Calculated properties

We ran LDA on the Pt_Al defect (site 1 of 3) in Al5Mo in P6_322, hexagonal (1 out of 30) and found that its mean density of states in a window of roughly ±0.4 eV centred on EF is 0.351 states/eV per atom.
We ran r²SCAN+rVV10 on the neutral V_Rb defect in PdKRb2F6 in I4/m, tetragonal (supercell of 30 atoms) and found that its mean density of states in a window of roughly ±0.4 eV centred on EF is 0.336 states/eV per atom.
We ran r²SCAN+D3(BJ) on ZrSnS2Te2 in P-3m1 and found that its mean density of states in a window of roughly ±0.4 eV centred on EF is 0.376 states/eV per atom.
We ran rev-vdW-DF2 on the neutral Pd_La defect (8-fold site) in PdLa2Ge2 in C2/m, monoclinic (supercell of 30 atoms) and found that its mean density of states in a window of roughly ±0.4 eV centred on EF is 0.599 states/eV per atom.